First-principles data

- NaLa2TaO6 (P2_1/c): r2SCAN low-frequency dielectric constant 26.4
- Cu2BeSnTe4 (I-4), free carriers (electrons): HSE06 + SOC Seebeck coefficient (1e+18 cm⁻³ doping, 300 K) -421 μV/K, Seebeck coefficient (1e+19 cm⁻³ doping, 300 K) -232 μV/K, Seebeck coefficient (1e+20 cm⁻³ doping, 300 K) -86 μV/K, Seebeck coefficient (1e+21 cm⁻³ doping, 300 K) -27 μV/K
- ScIn(AsO4)2 (I-4m2), calculated at 300 K: r2SCAN median phonon MFP for thermal transport 26 nm, κ-weighted median phonon speed 3.4 km s⁻¹, τ_median of heat-conducting phonons 6.9 ps
- LiSr3SbO6 (R-3c): r2SCAN (remark: without LO-TO splitting) maximum zone-center phonon frequency (no LO-TO splitting) 672 cm^-1